hybrid DFT (HSE06) gives GaNbO4 [C2/m] (+3% biaxial strain in the (010) plane) a maximum first-shell bond length around gallium of 2.231 angstrom and an ε⊥ (normal to the (010) plane) of -2.405 %.
DFT (r2SCAN) predicts that ordered Sc₀.₅Ga₀.₂₅Al₀.₂₅N [C2/m] (under 2 GPa) has a maximum first-shell bond length around gallium of 2.138 angstrom and a change in cell volume of -0.857 %.
DFT (r2SCAN) predicts that GaCdCuS₃ [Cm] ((001) in-plane biaxial strain of -3%) has a maximum first-shell bond length around gallium of 2.332 angstrom and an ε⊥ (normal to the (001) plane) of 3.355 %.
hybrid DFT (HSE06) predicts that Ga₄In₂PAs₅ [Pmm2] (under uniaxial strain of -1.2% in the [001] direction) has a maximum first-shell bond length around gallium of 2.475 angstrom and a ⟨ε⊥⟩ of 0.390 %.
hybrid DFT (HSE06) gives In3GaSeS3 [Pm] (-1% biaxial strain in the (001) plane) a maximum first-shell bond length around gallium of 2.677 angstrom and an ε⊥ (normal to the (001) plane) of 0.283 %.
DFT (r2SCAN) gives β-gallium oxide [C2/m] (under 5 GPa) a maximum first-shell bond length around gallium of 2.056 angstrom and a change in cell volume of -2.655 %.
DFT (r2SCAN) gives Ga₃V₂Ti [Cmmm] (under uniaxial strain of -1.2% in the [010] direction) a maximum first-shell bond length around gallium of 2.782 angstrom and a ⟨ε⊥⟩ of 0.457 %.
DFT (r2SCAN) gives ordered Ga₀.₂Al₀.₈N [Imm2] (under uniaxial strain of -0.5% in the [100] direction) a maximum first-shell bond length around gallium of 1.955 angstrom and a ⟨ε⊥⟩ of 0.114 %.
DFT (r2SCAN) predicts that GaInAuCa [C2/m] (under 3 GPa) has a maximum first-shell bond length around gallium of 3.027 angstrom and a change in cell volume of -3.885 %.
hybrid DFT (HSE06) gives Al3Ga2Sb2As3 [Cm] (+1% biaxial strain in the (001) plane) a maximum first-shell bond length around gallium of 2.637 angstrom and an ε⊥ (normal to the (001) plane) of -0.731 %.